Computed values

Task: estimate the PW91 result for the neutral hafnium vacancy in HfPtSi in Pnma (supercell size: 24 atoms, reference: pure elements) (remark: doubtful: it includes the strain energy of another functional's geometry).
Answer: energy of formation 3.52 eV

Q: What does PBE give for the (0001) surface of hcp Pd in P63/mmc (9.1 Å film)?
A: The D(E) averaged from about 0.2 eV below to about 0.2 eV above E_F is 2.336 states/eV per atom.

Task: estimate the PET-OMat-S (machine-learned potential) result for the neutral arsenic vacancy in ordered InSb₀.₇₅As₀.₂₅ in P4̄3m (supercell size: 32 atoms, reference: pure elements).
Answer: energy of formation 2.26 eV

Q: What does r2SCAN give for AgCu₄Al₅ in Cm (remark: doubtful: it includes the strain energy of another functional's geometry)?
A: The formation enthalpy is -0.17 eV per atom.